Simulation summary

GGA-PBEsol run on LaIrAs (space group I41md), -2% biaxial strain in the (100) plane finished: computed energy band gap = 0.00 eV; vs experimental value: unstrained LaIrAs (I41md): band gap = 0 eV (a metal, no gap)
AM05 run on ScAlRu₂ (space group Fm3̄m, no. 225) finished: near-Fermi-level density of states (DOS, window half-width ≈ 0.4 eV) = 0.939 states/eV per atom, energy of mixing ΔE_mix (reference states: ScRu and AlRu, both in space group Pm3̄m) = 18.47 meV atom⁻¹